•Ge≡Ge3 defect near the HfO2/Ge(001) interface, 0.6 Å into the Ge from interface 2, the lower (001) face of Ge against HfO2
functional: r2SCAN
remark: one site in one model; shallow levels aren't counted
stable charge across the gap of Ge: -1 e

complex of fluorine with a Ge dangling bond (back-bonded to 2 Ge + 1 O) in the near-interface region of Al2O3 on Ge(001), 0.2 Å into the Ge from interface 2, the lower (001) face of Ge against Al2O3
functional: r2SCAN
remark: one site in one model; shallow levels aren't counted; a lower structure may be missing
stable charge across the gap of Ge: 0.00 e

oxygen vacancy near the interface of germanium (001) with GeO2, 1.5 Å into the amorphous GeO2 from interface 1, at a site bonded to 2 Ge
functional: r2SCAN
remark: one site in one model; shallow levels aren't counted
stable charge across the gap of Ge: 0.00 e

threefold-coordinated Ge defect (bonded to three Ge) to which H is added, near the interface of SiO2 on (001)-oriented Ge, 0.7 Å into the Ge from interface 1
functional: HISS
remark: one site in one model; shallow levels aren't counted; a lower structure may be missing
stable charge across the gap of Ge: 0.00 e